First-principles data

According to r²SCAN, Nb3Ru5B2 in P4/mbm has an average interband ε₂ between 800 and 2500 nm of 17.